Computed values

Compound	Space group	Functional	Result
CoCr2Ir	I4/mmm, tetragonal	r²SCAN	ρλ figure of merit along the worst transport axis 21.0 ×10⁻¹⁶ Ω m²
CuGaPt6	P4/mmm, tetragonal	r²SCAN	ρλ figure of merit along the worst transport axis 7.15 ×10⁻¹⁶ Ω m²
CaHgPb	P6_3/mmc, hexagonal	r²SCAN	ρλ figure of merit along the worst transport axis 32.6 ×10⁻¹⁶ Ω m²
Ni3Ti-type HfPt3	-	r²SCAN	ρλ figure of merit along the worst transport axis 93.9 ×10⁻¹⁶ Ω m²
Ca3MgNi8	R3m	r²SCAN	ρλ figure of merit along the worst transport axis 19.6 ×10⁻¹⁶ Ω m²; degree of spin polarization of the current -5 %
Ca3HfN8Ta3	R-3m, rhombohedral	r²SCAN	ρλ figure of merit along the worst transport axis 32.3 ×10⁻¹⁶ Ω m²
Ag3Cu2Pd2	Cmmm, orthorhombic	r²SCAN	ρλ figure of merit along the worst transport axis 14.5 ×10⁻¹⁶ Ω m²
AsHfSbZr	P-3m1, trigonal	r²SCAN	ρλ figure of merit along the worst transport axis 54.5 ×10⁻¹⁶ Ω m²
Fe3Pt4Ti2	C2/m, monoclinic	r²SCAN	ρλ figure of merit along the worst transport axis 21.5 ×10⁻¹⁶ Ω m²; degree of spin polarization of the current 13 %
Y3MgAg	Cmcm	r²SCAN	ρλ figure of merit along the worst transport axis 37.3 ×10⁻¹⁶ Ω m²; degree of spin polarization of the current -22 %
IrSb2Sr	Immm, orthorhombic	r2SCAN+rVV10	ρλ figure of merit along the worst transport axis 46.8 ×10⁻¹⁶ Ω m²
C2Ta3	P-3m1, trigonal	r²SCAN	ρλ figure of merit along the worst transport axis 74.6 ×10⁻¹⁶ Ω m²
AuC2Nb4O	P-6m2, hexagonal	r²SCAN	ρλ figure of merit along the worst transport axis 34.1 ×10⁻¹⁶ Ω m²
Ga2Ir2Na	P4/mbm, tetragonal	r²SCAN	ρλ figure of merit along the worst transport axis 23.6 ×10⁻¹⁶ Ω m²
Ag2GaLa3	P4/mmm, tetragonal	r²SCAN	ρλ figure of merit along the worst transport axis 18.4 ×10⁻¹⁶ Ω m²; degree of spin polarization of the current -12 %
Al3GaV4	C2/m, monoclinic	r²SCAN	ρλ figure of merit along the worst transport axis 29.0 ×10⁻¹⁶ Ω m²